DFT results

| Formula | Space group | Case | Functional | Remark | Result |
|---|---|---|---|---|---|
| CdSiN2 | R3m | - | MACE-MPA-0 (machine-learned potential) | - | volume 12.6 Å³ per atom |
| YAl3O6 | R3 | - | SevenNet-l3i5+D3(BJ) (machine-learned potential) | without LO-TO splitting | highest zone-center phonon frequency 753 cm⁻¹ |
| fergusonite LuTaO₄ | C2/c, No. 15 | - | MACE-MPA-0 (machine-learned potential) | - | energy relative to the Pc structure -10.26 meV/atom |
| GaInO3 | R-3 | - | r2SCAN | - | density 6.895 g/cm³; mean distance to the nearest neighbour 1.989 Å; lattice constant a 5.238 Å; lattice constant c 14.14 Å; mean distance from the Ga site to its 6 nearest neighbours 2.013 Å |
| cubic PbNbO₃ | Pm-3m, No. 221 | - | LDA | - | bulk modulus 210 GPa |
| rhombohedral GaAlO₃ | R32, No. 155 | (0001) biaxial strain, ε = +1% | PBEsol | - | strain normal to the (0001) plane -0.662 % |
| monoclinic ordered Hf₀.₅Zr₀.₂₅Ti₀.₂₅Si | Pm, No. 6 | - | LDA | - | density of states within about 0.2 eV of the Fermi level 0.278 states/eV per atom |
| tetragonal Co₂HfSi₂ | I4/mmm, No. 139 | - | MS2 | - | volume 12.9 Å³ per atom |